{"formula": "Nb2YO6", "sg": "C2/m", "xc": "HSE06 hybrid DFT", "remark": "doubtful: it includes the strain energy of another functional's geometry", "formation enthalpy [eV per atom]": -2.97}
{"formula": "AsP3", "case": "tellurium replacing arsenic in a sheet, 1 of 12 replaced", "xc": "GGA-PBEsol", "remark": "doubtful", "electron affinity χ [eV]": 4.42}
{"formula": "karrooite (magnesium dititanate)", "case": "sodium replacing magnesium, 1 of 6 replaced", "xc": "DFT-LDA", "remark": "doubtful: the moment doesn't fit the electron count, so bands are partly filled on this k-mesh", "net magnetic moment of the simulation cell (spin only) [Bohr magnetons]": 0.894, "maximum site-projected spin moment [Bohr magnetons]": 0.104}
{"formula": "AgBrCl", "case": "freestanding sheet", "xc": "MS-PBEl", "WF [eV]": 6.42}
{"formula": "Pb2InLiO6", "sg": "R3", "case": "mercury replacing indium, 1 of 4 replaced", "xc": "r²SCAN+rVV10", "energy of substitution [eV]": 5.16}
{"formula": "Ti2PBi", "sg": "P63/mmc", "case": "neutral hydrogen interstitial defect, calculated in a cell of 32 atoms", "xc": "DFT-LDA", "density of states within about 0.4 eV of the Fermi energy [states/eV per atom]": 0.509}
{"formula": "RuNb3", "sg": "Cmcm", "case": "(110) facet, film 10.4 angstroms in thickness", "xc": "r2SCAN meta-GGA", "density of states within about 0.2 eV of the Fermi energy [states/eV per atom]": 0.818}
{"formula": "Pt2GeSi", "sg": "Pmma", "case": "(100) facet, film 9.8 angstroms in thickness", "xc": "r²SCAN+rVV10", "WF [eV]": 4.91}
{"formula": "CsHgBrI2", "sg": "P21/m", "case": "(100) surface, 7.8 Å film", "xc": "HISS", "electron affinity χ [eV]": 2.86}
{"formula": "Mg2PbS3", "case": "(11-20) film, about 8 Å thick (on the ordered crystal's own axes)", "xc": "HSE06 hybrid DFT", "calculated electronic band gap [eV]": 2.28}
{"formula": "Sn2In6Mg", "sg": "P-3m1", "case": "(10-11) facet, film 8.2 angstroms in thickness", "xc": "GGA-PBEsol", "γ_surf [J/m²]": 0.48}
{"formula": "Cu2Hf", "sg": "I4/mmm", "xc": "GGA-PBEsol", "formation enthalpy [eV per atom]": -0.14}
{"formula": "Fe2CuGe2", "sg": "Pmma", "case": "neutral copper vacancy, pure-element reservoirs, 30-atom supercell", "xc": "r2SCAN meta-GGA", "remark": "doubtful", "formation energy [eV]": 0.61}
{"formula": "Ir2GdSi2", "sg": "I4/mmm", "case": "(100) facet, film 6.1 angstroms in thickness", "xc": "r2SCAN meta-GGA", "remark": "not the ground state", "WF [eV]": 4.38}
{"formula": "TmC3O6H3", "sg": "R3m", "case": "S substituting for O (3-fold site), 16.7% S", "xc": "HSE06 hybrid DFT", "net magnetic moment of the simulation cell (spin only) [Bohr magnetons]": 2, "maximum site-projected spin moment [Bohr magnetons]": 1.984}
{"formula": "NiHf2AsP", "sg": "P63/mmc", "xc": "GGA-PBEsol", "density of states within about 0.2 eV of the Fermi energy [states/eV per atom]": 0.203, "Voigt–Reuss–Hill shear modulus [GPa]": 85.44, "E_VRH [GPa]": 219.4, "c11 [GPa]": 294.4, "c12 [GPa]": 123.9, "c13 [GPa]": 129.1}
{"formula": "Ti2Hf2N3", "sg": "P-1", "case": "neutral titanium interstitial, pure-element reservoirs, 35-atom supercell", "xc": "GGA-PBEsol", "formation energy [eV]": 5.81}
{"formula": "AlIn7P8", "sg": "Fmm2", "case": "neutral indium vacancy (site 3 of 3), calculated in a cell of 32 atoms", "xc": "HSE06 hybrid DFT", "calculated width of the largest electronic gap close to EF [eV]": 1.410, "calculated gap between the highest occupied and lowest unoccupied levels [eV]": 0.000}
{"formula": "IrZrP", "sg": "Pnma", "case": "tellurium replacing phosphorus, 1 of 8 replaced", "xc": "OFR2", "remark": "doubtful: it includes the strain energy of another functional's geometry", "energy of substitution [eV]": 2.68}
{"formula": "Sn5GaMg4", "sg": "P4/mmm", "case": "(110) facet, film 7.1 angstroms in thickness", "xc": "GGA-PBEsol", "WF [eV]": 4.00}
{"formula": "Au8Pd2Y", "case": "(100) surface slab, ~7 Å thick, indexed on the ordered crystal's axes", "xc": "r2SCAN meta-GGA", "remark": "doubtful", "density of states within about 0.2 eV of the Fermi energy [states/eV per atom]": 0.394}
{"formula": "Nb2CaSrO6", "sg": "I-42m", "case": "bismuth replacing calcium, 1 of 4 replaced", "xc": "AM05", "density of states within about 0.4 eV of the Fermi energy [states/eV per atom]": 0.334}
{"formula": "Ta2Mn2O7", "sg": "C2/m", "case": "hafnium replacing tantalum, 1 of 6 replaced", "xc": "GGA-PBEsol", "remark": "not the ground state", "calculated width of the largest electronic gap close to EF [eV]": 0.985, "calculated gap between the highest occupied and lowest unoccupied levels [eV]": 0.057}
{"formula": "GaIn3AsSb3", "sg": "R3m", "xc": "r²SCAN+D3(BJ)", "calculated electronic band gap [eV]": 0.00}